Calculated properties

At the HSE06 hybrid DFT level, a Sr substitutional on Si in 3C-SiC (net charge: +2, number of unpaired electrons: 2) (remark: its small supercell probably lowers the symmetry; from a small supercell, whose images affect the defect strongly) shows a shortest Sr–C distance around Sr (×4) of 2.32 angstrom and a radial force constant kr between Sr and each of its 4 nearest C neighbours of 7.6 eV/Å².